Calculations on cubic PtCu$_3$Al$_4$ (No. 229) with MS-PBEl yield an optical reflectivity at a wavelength of 589 nm of 68.05 %, an index of refraction n for 589 nm light of 3.022, an extinction coefficient at 589 nm of 4.654, an index of refraction n for 193 nm light of 1.502 and an extinction coefficient at 193 nm of 2.027. Calculations on a substitutional Sc impurity at the Y site in a sheet of Y$_2$CI$_2$ (1 in 14) with PBEsol yield a conduction band minimum below the vacuum level of 4.7 eV. With AM05, we obtain for a substitutional Ni impurity at the Cu site in tetragonal Sc$_2$Cu$_2$In (No. 127) (1 in 12) an electronic density of states near the Fermi level (within about 0.4 eV) of 0.695 states/eV per atom. Calculations on monoclinic PdNb$_2$Se$_6$ (No. 12) with r2SCAN+rVV10 yield an electronic density of states near the Fermi level (within about 0.4 eV) of 0.183 states/eV per atom. Calculations on a neutral S vacancy (site 5 of 6) in Cd2Zn5S6Se (R3m) (42-atom cell, from the pure elements) with HSE06 yield a formation energy E$_f$ of 3.5 eV. Calculations on Ga4NP3 (R3m) with HSE06 yield a theoretical energy of the lowest unoccupied state relative to the highest occupied state of 0.190 eV. Calculations on hexagonal Cr$_4$AuGeC$_2$ (11$\bar{2}$0) (No. 187) (5.8 Å film) with PBEsol yield an E$_{vac}$ − E$_F$ of 4.4 eV. Calculations on tetragonal Ba$_2$SrFeO$_6$ (No. 87) with r2SCAN (remark: doubtful) yield a mean atomic volume of 15 Å³ per atom. With r2SCAN, we obtain for monoclinic Y$_4$N$_2$S$_2$Se (010) (No. 12) (5.7 Å film) a VBM depth below vacuum of 4.2 eV. Calculations on a substitutional Al impurity at the Pt site in tetragonal Y$_2$PtAg (No. 123) (1 in 8) with MACE-MPA-0 (machine-learned potential) yield a substitutional energy of 1.7 eV. Calculations on the (100) surface of PbSn4S5 (I4) (9.1 Å film) with r2SCAN yield a conduction band minimum below the vacuum level of 3.4 eV. With r2SCAN, we obtain for tetragonal Ni$_5$Pt$_3$Si$_4$ (No. 121) a density ρ of 10.21 g cm⁻³, a mean distance to the closest neighbouring atom of 2.324 Å, a length of lattice vector a of 5.378 Å, a c of 11.14 Å, a mean nearest-neighbour (NN) distance of platinum for a coordination number of 10 of 2.586 Å and a mean nearest-neighbour (NN) distance of nickel for a coordination number of 10 of 2.571 Å. With r2SCAN, we obtain for trigonal MgCuAs (11$\bar{2}$0) (No. 156) (6.2 Å film) a theoretical minimum vertical band gap of 0.466 eV. Calculations on tetragonal MoNiAu$_2$ (No. 99) with HSE06 yield an electronic density of states near the Fermi level (within about 0.4 eV) of 0.537 states/eV per atom. Calculations on Te2As2Se (R-3m) with r2SCAN+D3(BJ) yield a mean atomic volume of 26 Å³ per atom. Calculations on rhombohedral Sr$_2$AsCl (11$\bar{2}$0) (No. 166) (4.5 Å film) with r2SCAN+SOC yield a conduction band minimum below the vacuum level of 2.1 eV. Calculations on tetragonal Mg$_2$ScCu (100) (No. 139) (11.1 Å film) with PBEsol (remark: doubtful) yield an electronic density of states near the Fermi level (within about 0.2 eV) of 0.685 states/eV per atom. With PBEsol, we obtain for a substitutional Ti impurity at the Yb site in zircon-type ytterbium orthovanadate (1 in 6) a length of lattice vector a of 6.938 Å, a c of 6.130 Å, a mean distance between the dopant and its 8 nearest neighbours of 2.196 Å and a per-atom volume change ΔV/V$_0$ of -2.288 %. Calculations on tetragonal MgLaIrSi$_2$ (No. 119) with r2SCAN yield a theoretical energy band gap of 0.0 eV. Calculations on a film, in (100) orientation, of iridium monoboride (about 8 Å thick, with Rh for the outermost Ir) with HSE03 yield an electronic density of states near the Fermi level (within about 0.2 eV) of 0.431 states/eV per atom. With BEEF-vdW, we obtain for a substitutional Pb impurity at the Ti site (6-fold site) in titanium aluminum carbide 312 MAX phase (1 in 24) an electronic density of states near the Fermi level (within about 0.4 eV) of 0.320 states/eV per atom. Calculations on monoclinic In$_4$Sb$_2$Te$_9$ (No. 12) with HSE12s yield a theoretical energy band gap of 0.0 eV. With LDA, we obtain for Se_{N} in Mg₃AuN (No. 221) (1 out of 8) an electronic density of states near the Fermi level (within about 0.4 eV) of 0.318 states/eV per atom. With PET-MAD-S 1.6 (machine-learned potential), we obtain for monoclinic Ba$_2$PdPH (No. 11) a mean atomic volume of 25 Å³ per atom. Calculations on a substitutional Li impurity at the Mg site in tetragonal Mg$_2$Hf$_2$Ti (No. 139) (1 in 10) with r2SCAN+SOC (remark: doubtful: it includes the strain energy of another functional's geometry) yield a substitutional energy of 0.3 eV. With AM05, we obtain for a substitutional Cu impurity at the Ni site (11-fold site) in hexagonal CaNi$_6$As$_4$ (No. 187) (1 in 18) an electronic density of states near the Fermi level (within about 0.4 eV) of 0.603 states/eV per atom. Calculations on a neutral missing Cu atom in cubic Hf$_2$FeCu (No. 225) (32-atom cell) with r2SCAN+rVV10 yield an electronic density of states near the Fermi level (within about 0.4 eV) of 0.694 states/eV per atom, a DOS spin polarization near E$_F$ of -6.39 %, a net μ$_{spin}$ per cell of 2.115 μB and a maximum local spin moment of 1.624 μB. With TASK, we obtain for monoclinic Mg$_3$HfTi$_2$N$_6$ (No. 12) (remark: doubtful) an average electron effective mass of 0.46 m_0. With PBEsol, we obtain for a substitutional Cd impurity at the Cu site in monoclinic Pt$_4$Cu (No. 12) (1 in 6) (remark: doubtful: the average over energy may be far from the value at the Fermi level itself, and can even change the other way) an electronic density of states near the Fermi level (within about 0.4 eV) of 1.085 states/eV per atom. With EAM (force field), we obtain for orthorhombic AgAl$_3$ (010) (No. 59) (4.0 Å film) a specific surface energy of 1.0 J/m2. Calculations on a neutral missing O atom in orthorhombic Sc$_3$CuO (No. 63) (30-atom cell, from the pure elements) with MACE-MPA-0 (machine-learned potential) yield a formation energy E$_f$ of 6.7 eV. With PBEsol, we obtain for Y3Au2Ga (P4/mmm) an E$_f$ of -0.8 eV atom⁻¹.